DFT results

Eu$_{2}$Pb (Pnma, orthorhombic) | r2SCAN | density of electronic states at ε$_{F}$ 0.12 per eV per atom
ScCoAl$_{4}$ (Cmcm, orthorhombic) | r2SCAN | density of electronic states at ε$_{F}$ 0.36 per eV per atom
Zr5Ge3 (I4/mcm) | r2SCAN | density of electronic states at ε$_{F}$ 0.89 per eV per atom
Mg$_{3}$PdIn$_{3}$Ge$_{2}$ (P$\bar{6}$2m, hexagonal) | r2SCAN | density of electronic states at ε$_{F}$ 0.17 per eV per atom